monoclinic Br5ClNa2Th in Cm, monoclinic
functional: r²SCAN+D3(BJ)-ATM
formation energy: -2.13 eV atom⁻¹

tetragonal AgCoSn4 in P4/mmm, tetragonal
functional: rMS-RPBEl
formation energy: -0.03 eV atom⁻¹

Ga4AlN5 in I-4m2
functional: optB88-vdW
formation energy: -0.79 eV atom⁻¹

tetragonal MoTaWZr in P4mm, tetragonal
functional: DFT (LDA)
formation energy: -0.01 eV atom⁻¹

monoclinic S6TiVZr in Cm, monoclinic
functional: rVV10
formation energy: -1.33 eV atom⁻¹

cubic Nb2TaZr in Fm-3m, cubic
functional: DFT (LDA)
formation energy: 0.06 eV atom⁻¹

orthorhombic Nb2Pd3Pt in Pmm2, orthorhombic
functional: optB88-vdW
formation energy: -0.53 eV atom⁻¹

hexagonal AsB4P3 in P6_3mc, hexagonal
functional: DFT-PBEsol
formation energy: -0.32 eV atom⁻¹